| formula | space group | system | theory | result |
|---|---|---|---|---|
| Co$_{2}$Hf$_{3}$Nb | P4/mmm, No. 123 | - | r²SCAN | density of states within about 0.4 eV of the Fermi level 0.894 states/eV per atom |
| IrRhSiZn | F$\bar{4}$3m, No. 216 | (110) facet, 10.4 Å film | HSEsol | density of states within about 0.2 eV of the Fermi level 0.290 states/eV per atom |
| AlCuRh$_{2}$ | Fm$\bar{3}$m, No. 225 | (110) facet, 10.4 Å film | r²SCAN | mean distance to the nearest neighbour 2.527 Å; distance between the film's outermost nuclei 8.518 Å; shortest distance between two atoms 2.499 Å |
| Na2SrO2 | P-3m1 | neutral Na vacancy, 45-atom cell | optB88-vdW | net spin moment of the cell 0.935 μB; largest spin moment on one atom 0.086 μB |